Au3RhSb2 (P2_1/m, #11)
functional: r²SCAN+rVV10
density: 12.81 g/cm³
energy above competing phases: 158 meV/atom
cohesive energy: 3.91 eV/atom
states at Fermi level: 0.31 per eV per atom

TiNiB6N6F6 (P312, #149)
functional: DFT (r2SCAN)
remark: the magnetic order is undecided
net moment: 0.10 μB/atom

PtCr3 (Pm-3n, #223)
functional: DFT (r2SCAN)
density: 10.45 g/cm³
energy above competing phases: 93 meV/atom
cohesive energy: 4.18 eV/atom
states at Fermi level: 0.59 per eV per atom

V2B2O5 (Pna2_1, #33)
functional: r²SCAN+U
volume: 9.0 Å³/atom